Simulation summary

[DFT-LDA] SrCa2SSe2 (Immm): heat of formation = -2.17 eV per atom
[GGA-PBEsol] TaTiMo2Si4 (Pm): heat of formation = -0.51 eV per atom
[PET-OMAD-S (machine-learned potential)] BaAl2S4 (I422): heat of formation = -1.49 eV per atom
[HSE] LiZnSeCl (R3m) (remark: doubtful: it includes the strain energy of another functional's geometry): heat of formation = -1.34 eV per atom
[GGA-PBEsol] Fr3CsBr4Cl4 (Amm2): heat of formation = -1.43 eV per atom
[GGA-PBEsol] SrHfPt (P4/nmm): heat of formation = -0.70 eV per atom
[PET-OMat-S (machine-learned potential)] Ca10MgCd (I4/mmm): heat of formation = -0.07 eV per atom
[rev-vdW-DF2] BeHg2Te3 (P3m1): heat of formation = -0.09 eV per atom
[r²SCAN] ZnIr2Te4 (Fd-3m): heat of formation = -0.35 eV per atom
[r2SCAN+SOC] YLaAgCu (F-43m): heat of formation = -0.20 eV per atom
[r²SCAN] SnPbSi6 (P-42m): heat of formation = 0.21 eV per atom
[optB88-vdW] Au2AgBi3In2 (C222) (remark: doubtful: it includes the strain energy of another functional's geometry): heat of formation = 0.08 eV per atom